According to ωB97M-V//ωB97X-D3(BJ), gaseous BClBr (name: bromochloroboron) has a weight of B-centered 2s orbitals in the relaxed anion's excess-electron orbital of 42 %, a weight of B-centered 2p orbitals in the relaxed anion's excess-electron orbital of 27 %, a weight of Br-centered 4p orbitals in the relaxed anion's excess-electron orbital of 14 %, a weight of Cl-centered 3p orbitals in the relaxed anion's excess-electron orbital of 10 %, a fraction of the excess-electron orbital not spanned by the occupied free-atom shells at the anion equilibrium geometry of 7 % and an RMS radius of the excess-electron orbital in the relaxed anion of 1.9 angstrom. According to ωB97M-V//ωB97X-D3(BJ), gaseous BS (name: boron monosulfide) has a weight of B-centered 2s orbitals in the relaxed anion's excess-electron orbital of 45 %, a weight of B-centered 2p orbitals in the relaxed anion's excess-electron orbital of 34 %, a weight of S-centered 3p orbitals in the relaxed anion's excess-electron orbital of 12 %, a fraction of the excess-electron orbital not spanned by the occupied free-atom shells at the anion equilibrium geometry of 9 % and an RMS radius of the excess-electron orbital in the relaxed anion of 1.6 angstrom.